Simulation summary

Crystal	Symmetry	System	Functional	Remark	Specific surface energy [J m-2]
1T-germanium ditelluride	P-3m1	(11-22)-oriented surface	r2SCAN+rVV10	perhaps lowered by a distortion	0.21
ZrCu<sub>4</sub>Ag	F-43m	(210)-oriented surface	DFT (PBEsol)	-	2.03
Co<sub>12</sub>Pt<sub>17</sub>	I-43m	(211)-oriented surface	DFT (r2SCAN)	-	2.06
Mg<sub>2</sub>Ni<sub>3</sub>P	R-3m	(11-23)-oriented surface, spin-paired calculation	DFT (r2SCAN)	-	1.55
C54 titanium digermanide	-	(001)-oriented surface	DFT (LDA)	-	1.88
potassium chromate(VI)	Pnma	(010)-oriented surface, spin-paired calculation	r2SCAN+rVV10	-	0.42
PaZrCo	Fddd	(012)-oriented surface, spin-paired calculation	DFT (r2SCAN)	-	1.69
BiOS	Cmce	(311)-oriented surface	r2SCAN+rVV10	perhaps lowered by a distortion	0.58
BaCo<sub>2</sub>P<sub>2</sub>	I4/mmm	(001)-oriented surface	DFT (r2SCAN)	-	0.79
MnNi15Zn4	P4/mmm	(001) surface	DFT (r2SCAN)	-	2.14
ZrS	P63/mmc	(10-10) surface	r2SCAN+rVV10	-	1.50
PbSn<sub>3</sub>O<sub>5</sub>	P2<sub>1</sub>	(111)-oriented surface	DFT (r2SCAN)	-	0.07
Cu5Sn7	I4mm	(101) surface	DFT (r2SCAN)	-	0.46
ordered BaW<sub>0.875</sub>Mo<sub>0.125</sub>N<sub>3</sub>	P1	(-111)-oriented surface	DFT (r2SCAN)	may be polar	0.60
zinc orthoarsenite	Pbam	(110)-oriented surface	DFT (r2SCAN)	perhaps lowered by a distortion	0.58
Ba<sub>24</sub>Sr<sub>11</sub>CrO<sub>36</sub>	Pm	(10-2)-oriented surface	DFT (r2SCAN)	may be polar	0.60
NdNi₂Sn₂(201) slab	P4/nmm	spin-restricted	DFT (r2SCAN)	-	1.24
Ta2Cr3Si	P63/mmc	(20-21) surface, no spin	r2SCAN+rVV10	-	3.74
AsTeSe<sub>4</sub>	C2/m	(111)-oriented surface	r2SCAN+D4	-	0.23
ordered Hg<sub>0.2</sub>Cd<sub>0.8</sub>S	R3m	(11-23)-oriented surface	DFT (r2SCAN)	-	0.49
CePtBi	F-43m	(110) surface	DFT (r2SCAN)	-	0.96
Li3VO4	Pmn21	(120) surface	DFT (r2SCAN)	-	0.56
Y2Co3Si	R-3m	(0001) surface	DFT (r2SCAN)	-	1.21
PrPt<sub>5</sub>	P6/mmm	(10-10)-oriented surface	DFT (r2SCAN)	-	1.73
K<sub>2</sub>Pb<sub>2</sub>Te<sub>3</sub>	C2/c	(20-1)-oriented surface	r2SCAN+rVV10	perhaps lowered by a distortion	0.26
MgPt<sub>2</sub>Ga<sub>2</sub>	P-3m1	(10-10)-oriented surface	DFT (r2SCAN)	-	1.15
Cs3AcF6	P21/c	(010) surface	DFT (r2SCAN)	-	0.23
CaPbTe<sub>2</sub>	R-3m	(10-17)-oriented surface	r2SCAN+rVV10	-	0.46
HfCd<sub>7</sub>Sb<sub>16</sub>	I222	(213)-oriented surface	r2SCAN+rVV10	-	0.47
cubic chromium mononitride	-	(210)-oriented surface	DFT (r2SCAN)	-	2.46
Ba<sub>2</sub>Nd<sub>2</sub>Fe<sub>4</sub>O<sub>11</sub>	Cmmm	(110)-oriented surface	DFT (r2SCAN)	-	1.08
NdGaSb<sub>2</sub>	I-42d	(110)-oriented surface	DFT (r2SCAN)	-	0.71